- bare Ru(0001) versus methylated amorphous SiO₂ (SiOCH model) with 2.8 Si-CH₃ per nm² and 1.4 OH per nm², initial uptake of bis(ethylcyclopentadienyl)ruthenium after the inhibitor 3-hexyne (100 Pa; a layer with a one-molecule gap in each cell wherever it stays), gas-phase precursor at a pressure of 10 Pa: transition-state theory on r²SCAN+rVV10 (no better than guessing on published processes) (remark: this method missed its lab check on sticking probabilities; first steps on ideal surfaces, not a film's selectivity; one patch of a glass that a learned potential made; the limits are for a further step that takes 1 s or no time; the slab may have a lower form; this approach missed its lab check on selectivity; uptake on Ru(0001) is rough; uptake on SiOCH may be too high) lower bound on log10(r_uptake on Ru(0001) / r_uptake on SiOCH) at 150 °C 14.5, upper estimate of log10 of the uptake rate on Ru(0001) relative to SiOCH at 150 °C 18.5